With SevenNet-l3i5 (machine-learned potential), we obtain for a neutral As vacancy in Sr5BiAs2 [I4/mcm] (32-atom cell, from the pure elements) a defect formation energy of 2.92 eV.
Calculations on the Y<sub>Rh</sub><sup>0</sup> defect in RhY<sub>2</sub>Si<sub>2</sub> [C2/m, No. 12] (relative to the pure elements, supercell of 30 atoms) with r²SCAN yield a defect formation energy of 3.01 eV.
Calculations on the V<sub>W</sub><sup>0</sup> defect (site 6 of 6) in W<sub>14</sub>TaZr [Cmmm, No. 65] (relative to the pure elements, supercell of 32 atoms) with HSE06 (remark: doubtful: it includes the strain energy of another functional's geometry) yield a defect formation energy of 4.19 eV.
Calculations on the V<sub>Mo</sub><sup>0</sup> defect in MoSc<sub>3</sub>N<sub>4</sub> [P2/c, No. 13] (relative to the pure elements, supercell of 32 atoms) with r2SCAN+SOC (remark: doubtful: it includes the strain energy of another functional's geometry) yield a defect formation energy of 3.05 eV.
Calculations on a neutral Ga interstitial in Zr4AuGa [P4/mcc] (24-atom cell, from the pure elements) with r²SCAN yield a defect formation energy of 1.33 eV.
Calculations on a neutral Pt-on-Cu antisite (site 1 of 6) in Pt2Cu3 [Pm] (30-atom cell, Cu-rich) with vdW-DF-cx (remark: doubtful: it includes the strain energy of another functional's geometry) yield a defect formation energy of 0.17 eV.
Calculations on the V<sub>Mo</sub><sup>0</sup> defect (site 3 of 3) in Mo<sub>3</sub>TiHf<sub>2</sub>N<sub>6</sub> [P1, No. 1] (relative to the pure elements, supercell of 36 atoms) with HSE06 (remark: doubtful: it includes the strain energy of another functional's geometry) yield a defect formation energy of 0.99 eV.
Calculations on the Li<sub>i</sub><sup>0</sup> defect in α-CaB<sub>2</sub>H<sub>8</sub> [Fddd, No. 70] (relative to the pure elements, supercell of 44 atoms) with r²SCAN yield a defect formation energy of 0.88 eV.
Calculations on a neutral P vacancy (next to 2 Ga and 2 In) in InGa2P2Sb [Cm] (36-atom cell, from the pure elements) with LDA (remark: doubtful: it includes the strain energy of another functional's geometry) yield a defect formation energy of 2.73 eV.
Calculations on the V<sub>Au</sub><sup>0</sup> defect in AuHS [Aem2, No. 39] (relative to the pure elements, supercell of 48 atoms) with rVV10 (remark: doubtful) yield a defect formation energy of 0.92 eV.
With r²SCAN, we obtain for a neutral Ag-on-Pd antisite in Pd2AgZn [P4/mmm] (32-atom cell, from the pure elements) a defect formation energy of 0.58 eV.
Calculations on the V<sub>Pd</sub><sup>0</sup> defect (next to 4 Mg, 6 Pd and 4 Sc) in Pd<sub>3</sub>ScMg<sub>2</sub> [P4/mmm, No. 123] (relative to the pure elements, supercell of 24 atoms) with r²SCAN yield a defect formation energy of 2.06 eV.
With r2SCAN+SOC, we obtain for the Zr<sub>Cu</sub><sup>0</sup> defect in ZrCuCsSe<sub>3</sub> [Cmcm, No. 63] (relative to the pure elements, supercell of 36 atoms) (remark: doubtful: it includes the strain energy of another functional's geometry) a defect formation energy of -0.22 eV.
With r²SCAN, we obtain for the V<sub>Se</sub><sup>0</sup> defect (next to 4 Mn and 1 Rh) in RhMn<sub>2</sub>Se<sub>4</sub> [P1, No. 1] (relative to the pure elements, supercell of 35 atoms) a defect formation energy of 1.46 eV.
With r²SCAN, we obtain for the V<sub>Se</sub><sup>0</sup> defect in ZnHg<sub>2</sub>SeTe<sub>2</sub> [P3m1, No. 156] (relative to the pure elements, supercell of 24 atoms) a defect formation energy of 1.55 eV.
With MS0, we obtain for a neutral Re vacancy in LiLa2ReO6 [P21/c] (40-atom cell, from the pure elements) (remark: doubtful: it includes the strain energy of another functional's geometry) a defect formation energy of 1.29 eV.
With PBEsol, we obtain for the O<sub>i</sub><sup>0</sup> defect in CuF<sub>3</sub> (copper(III) fluoride) [P6<sub>3</sub>22, No. 182] (24-atom host supercell, Cu-rich regime) (remark: doubtful) a defect formation energy of 1.65 eV.
With HSE06, we obtain for the Fe<sub>Nb</sub><sup>0</sup> defect (12-fold site) in Fe<sub>4</sub>Nb<sub>5</sub>Si<sub>4</sub> [I4/m, No. 87] (relative to the pure elements, supercell of 26 atoms) (remark: doubtful: it includes the strain energy of another functional's geometry) a defect formation energy of -7.84 eV.
Calculations on the Se<sub>Mo</sub><sup>0</sup> defect in Cu<sub>3</sub>MoSe<sub>4</sub> [P-43m, No. 215] (relative to the pure elements, supercell of 32 atoms) with r2SCAN+D3(BJ) yield a defect formation energy of 2.17 eV.
With SevenNet-l3i5 (machine-learned potential), we obtain for the V<sub>Y</sub><sup>0</sup> defect (next to 1 Ir and 5 Te) in IrY<sub>4</sub>Te<sub>3</sub> [Cmmm, No. 65] (relative to the pure elements, supercell of 32 atoms) a defect formation energy of 1.92 eV.
With rVV10, we obtain for the V<sub>Sn</sub><sup>0</sup> defect in SnPdSe<sub>4</sub> [C2/m, No. 12] (relative to the pure elements, supercell of 36 atoms) a defect formation energy of 2.78 eV.
Calculations on the V<sub>Nb</sub><sup>0</sup> defect (14-fold site) in MoW<sub>2</sub>Nb<sub>2</sub>Ta [Amm2, No. 38] (relative to the pure elements, supercell of 24 atoms) with r2SCAN+SOC yield a defect formation energy of 3.52 eV.
Calculations on the Cu<sub>Rh</sub><sup>0</sup> defect (site 1 of 2) in CuRh<sub>3</sub> [I4/mmm, No. 139] (32-atom host supercell, Cu-rich regime) with PBEsol yield a defect formation energy of 0.56 eV.
With r²SCAN, we obtain for the Pt<sub>Ru</sub><sup>0</sup> defect in PtRh<sub>2</sub>Ru [I-4m2, No. 119] (relative to the pure elements, supercell of 32 atoms) a defect formation energy of -0.25 eV.
With BEEF-vdW, we obtain for the Zr<sub>Au</sub><sup>0</sup> defect (site 1 of 2) in ordered Zr<sub>1.5</sub>Ti<sub>1.5</sub>Au [Pmm2, No. 25] (relative to the pure elements, supercell of 32 atoms) (remark: doubtful: it includes the strain energy of another functional's geometry) a defect formation energy of 2.06 eV.
With r²SCAN, we obtain for the V<sub>Ti</sub><sup>0</sup> defect (next to 2 Ga, 8 Ti and 2 Zn) in GaZnTi<sub>6</sub> [P4/mmm, No. 123] (relative to the pure elements, supercell of 32 atoms) a defect formation energy of 2.02 eV.
With PBEsol, we obtain for a neutral C interstitial in ZrPtIn5 [P4/mmm] (28-atom cell, from the pure elements) a defect formation energy of 2.91 eV.
Calculations on the Te<sub>Pd</sub><sup>0</sup> defect in Pd<sub>2</sub>Te<sub>3</sub> [R-3m, No. 166] (35-atom host supercell, Te-rich regime) with rVV10 (remark: doubtful: it includes the strain energy of another functional's geometry) yield a defect formation energy of 0.65 eV.
Calculations on the V<sub>Y</sub><sup>0</sup> defect (site 1 of 2) in Y<sub>6</sub>As<sub>5</sub>S [C2/m, No. 12] (relative to the pure elements, supercell of 36 atoms) with SevenNet-0 (machine-learned potential) yield a defect formation energy of 3.79 eV.
With r²SCAN, we obtain for the V<sub>S</sub><sup>0</sup> defect in CoTi<sub>3</sub>S<sub>6</sub> [R-3, No. 148] (relative to the pure elements, supercell of 30 atoms) a defect formation energy of 3.02 eV.
With HSE06, we obtain for the V<sub>Al</sub><sup>0</sup> defect in AlCu<sub>2</sub>CaS<sub>4</sub> [I-42m, No. 121] (relative to the pure elements, supercell of 32 atoms) (remark: doubtful: it includes the strain energy of another functional's geometry) a defect formation energy of 6.16 eV.
Calculations on the V<sub>Sr</sub><sup>0</sup> defect in Cu<sub>2</sub>MgSr [P6<sub>3</sub>/mmc, No. 194] (relative to the pure elements, supercell of 32 atoms) with PBEsol yield a defect formation energy of 2.68 eV.